{"compound": "ZrVP", "space_group": "Pnma", "system": "(100) surface, 13.1 Å film", "method": "PBEsol", "DOS near E_F (about ±0.2 eV) [states/eV per atom]": 0.644}
{"compound": "KH", "space_group": "Fm-3m", "system": "(001) surface, 5.6 Å film", "method": "PBEsol", "vertical distance between the film's topmost and bottommost nuclei [angstrom]": 2.812}
{"compound": "Mg2Cd6S3Se5", "space_group": "#8", "method": "HSE06", "computed band gap E_g [eV]": 1.91}
{"compound": "half-Heusler LiCdAs", "space_group": "F-43m", "system": "(110) surface, 8.9 Å film", "method": "PBE", "γ_surf [J m⁻²]": 0.47}
{"compound": "In2Al2As3P", "space_group": "Fmm2", "system": "neutral P vacancy, 40-atom cell, from the pure elements", "method": "PBE", "remark": "doubtful", "energy of formation [eV]": 3.02}
{"compound": "NbSiC2", "space_group": "#156", "method": "PET-OMat-S (machine-learned potential)", "K_0 [GPa]": 190}
{"compound": "BaGa5", "space_group": "#191", "method": "SevenNet-0 (machine-learned potential)", "second-order elastic constant C44 [GPa]": 1.41, "highest phonon frequency at q = 0 for the cell used in the calculation [cm-1]": 130.4, "Hill-averaged Poisson ratio": 0.456}
{"compound": "ordered Zr0.5Ti0.5O2", "space_group": "#30", "system": "neutral vacancy on the Ti sublattice, pure-element reservoirs, 24-atom supercell", "method": "PBEsol", "energy of formation [eV]": 15.77}